{"compound": "Al4 Ni1", "space_group": "R-3m", "method": "PBE", "volume [Å³/atom]": 14.9}